Computed values

Sn2PdSr (Cmcm) by r²SCAN -> R(450 nm) 48 %, R(550 nm) 45 %, R(633 nm) 44 %, R(650 nm) 44 %
Al4Au8Sr (I4/mmm) by r²SCAN -> R(450 nm) 63 %, R(550 nm) 69 %, R(633 nm) 71 %, R(650 nm) 72 %
Al2Ag4MgSr (R-3m) by r²SCAN -> R(450 nm) 53 %, R(550 nm) 65 %, R(633 nm) 80 %, R(650 nm) 80 %
La2ScRh4Si3 (P-4m2) by r²SCAN -> R(450 nm) 43 %, R(550 nm) 45 %, R(633 nm) 45 %, R(650 nm) 44 %
Zr5Mg3 (Pmm2) by r²SCAN -> R(450 nm) 58 %, R(550 nm) 60 %, R(633 nm) 62 %, R(650 nm) 62 %
Cu9Mg2Dy (P6_3/mmc) by r²SCAN -> R(450 nm) 60 %, R(550 nm) 66 %, R(633 nm) 77 %, R(650 nm) 79 %
AuIrMg2 (P4/mmm) by r²SCAN -> R(450 nm) 56 %, R(550 nm) 62 %, R(633 nm) 66 %, R(650 nm) 67 %
Hf2Zn2C (R-3m) by r²SCAN -> R(450 nm) 58 %, R(550 nm) 64 %, R(633 nm) 68 %, R(650 nm) 68 %
TiBaTe3 (P6_3/mmc) by r2SCAN+rVV10 -> R(450 nm) 32 %, R(550 nm) 30 %, R(633 nm) 30 %, R(650 nm) 30 %
Nb2Pd (P4/nmm) by r²SCAN -> R(450 nm) 56 %, R(550 nm) 62 %, R(633 nm) 61 %, R(650 nm) 61 %
IrScH3 (Cmcm) by r²SCAN -> R(450 nm) 43 %, R(550 nm) 34 %, R(633 nm) 40 %, R(650 nm) 41 %
Sn3InIr2Sr2 (Cm) by r²SCAN -> R(450 nm) 43 %, R(550 nm) 42 %, R(633 nm) 48 %, R(650 nm) 49 %
BiNiBaAs (P4/nmm) by r2SCAN+rVV10 -> R(450 nm) 40 %, R(550 nm) 47 %, R(633 nm) 58 %, R(650 nm) 59 %
AgPbBr4 (P21/c) by r2SCAN+rVV10 -> R(450 nm) 10 %, R(550 nm) 9 %, R(633 nm) 11 %, R(650 nm) 12 %
SnMg4 (Imma) by r²SCAN -> R(450 nm) 83 %, R(550 nm) 82 %, R(633 nm) 81 %, R(650 nm) 81 %
Ru5Ga6 (Immm) by r²SCAN -> R(450 nm) 42 %, R(550 nm) 53 %, R(633 nm) 59 %, R(650 nm) 58 %